| crystal | space group | system | method | result |
|---|---|---|---|---|
| rhombohedral sodium yttrium indium iodide NaYIn2I6 | R3, no. 146 | - | PET-OMat-S (machine-learned potential) | C44 5.16 GPa; ν (Hill average) 0.328; polycrystalline P-wave velocity 2.048 km/s; polycrystalline shear wave velocity 1.035 km/s; θD from elastic constants 97.38 K |
| rhombohedral La2S2Se | R-3m, no. 166 | - | PET-OMat-S+D3(BJ) (machine-learned potential) | C44 39.72 GPa; ν (Hill average) 0.217 |
| trigonal Rh-Cu-Al compound RhCu3Al6 | P3m1, no. 156 | - | PET-OMat-S (machine-learned potential) | C44 56.97 GPa; ν (Hill average) 0.268; polycrystalline P-wave velocity 6.190 km/s; polycrystalline shear wave velocity 3.483 km/s; θD from elastic constants 466.9 K |
| tetragonal lanthanum cobalt platinum silicide LaCoPtSi2 | P4/nmm, no. 129 | in the unit cell of LaIrPtSi2 | SevenNet-l3i5 (machine-learned potential) | C44 31.20 GPa; ν (Hill average) 0.360; polycrystalline P-wave velocity 4.108 km/s; polycrystalline shear wave velocity 1.923 km/s; θD from elastic constants 245.5 K |
| CaSn2Te3 | P-3m1 | - | PET-OMat-S (machine-learned potential) | C44 35.20 GPa; ν (Hill average) 0.256; polycrystalline P-wave velocity 3.541 km/s; polycrystalline shear wave velocity 2.028 km/s; θD from elastic constants 208.7 K |
| hexagonal cesium niobium vanadium sulfide Cs2NbVS4 | P-6m2, no. 187 | - | SevenNet-0 (machine-learned potential) | C44 15.42 GPa; ν (Hill average) 0.322; polycrystalline P-wave velocity 4.155 km/s; polycrystalline shear wave velocity 2.128 km/s; θD from elastic constants 251.3 K |
| trigonal palladium nickel indium antimonide PdNi2InSb | P3m1, no. 156 | - | MACE-MPA-0 (machine-learned potential) | C44 44.89 GPa; ν (Hill average) 0.335; polycrystalline P-wave velocity 4.265 km/s; polycrystalline shear wave velocity 2.123 km/s; θD from elastic constants 276.8 K |
| trigonal Al6N2P3As | P3m1, no. 156 | - | DFT-PBEsol | C44 37.58 GPa; ν (Hill average) 0.312; empirically estimated Vickers hardness 6.390 GPa; polycrystalline P-wave velocity 7.333 km/s; polycrystalline shear wave velocity 3.831 km/s; θD from elastic constants 494.6 K |
| tetragonal V-Mn-Ni compound V5MnNi4 | P4/mmm, no. 123 | - | MACE-MPA-0 (machine-learned potential) | C44 84.72 GPa; ν (Hill average) 0.372; polycrystalline P-wave velocity 5.467 km/s; polycrystalline shear wave velocity 2.465 km/s; θD from elastic constants 360.4 K |
| rhombohedral Na-Ag-Bi compound Na3Ag3Bi2 | R-3m, no. 166 | - | MACE-MPA-0 (machine-learned potential) | C44 9.66 GPa; ν (Hill average) 0.306; polycrystalline P-wave velocity 2.572 km/s; polycrystalline shear wave velocity 1.361 km/s; θD from elastic constants 150.0 K |
| rhombohedral Al3Ga4P6As | R3m, no. 160 | - | PET-OMat-S (machine-learned potential) | C44 41.55 GPa; ν (Hill average) 0.242; empirically estimated Vickers hardness 7.099 GPa; polycrystalline P-wave velocity 6.317 km/s; polycrystalline shear wave velocity 3.684 km/s; θD from elastic constants 439.2 K |
| rhombohedral Co-Cu-Ni compound Co2Cu2Ni3 | R3m, no. 160 | - | SevenNet-l3i5 (machine-learned potential) | C44 58.78 GPa; ν (Hill average) 0.341; polycrystalline P-wave velocity 5.801 km/s; polycrystalline shear wave velocity 2.847 km/s; θD from elastic constants 426.9 K |
| tetragonal Zr-Au compound Zr3Au5 | P4/mmm, no. 123 | - | PET-OMat-S (machine-learned potential) | C44 48.23 GPa; ν (Hill average) 0.400 |
| Cs3KF4 | R3m | - | SevenNet-l3i5 (machine-learned potential) | C44 8.17 GPa; ν (Hill average) 0.284; polycrystalline P-wave velocity 2.689 km/s; polycrystalline shear wave velocity 1.478 km/s; θD from elastic constants 162.8 K |
| tetragonal V-Pd-Pt compound V3Pd2Pt | P4/mmm, no. 123 | - | DFT (r2SCAN) | C44 139.5 GPa; ν (Hill average) 0.283; polycrystalline P-wave velocity 5.880 km/s; polycrystalline shear wave velocity 3.233 km/s; θD from elastic constants 446.0 K |
| tetragonal Cd-Cu compound Cd5Cu3 | I4mm, no. 107 | - | PET-MAD-S 1.6 (machine-learned potential) | C44 15.46 GPa; ν (Hill average) 0.429; polycrystalline P-wave velocity 3.221 km/s; polycrystalline shear wave velocity 1.136 km/s; θD from elastic constants 149.3 K |